First-principles data

Formula  Symmetry  Functional  Density of states N(E) averaged over approximately EF ± 0.4 eV [states/eV per atom]
intermetallic Ir₄AlIn₂Sn₃  P2/m, No. 10  PBEsol+SOC  0.380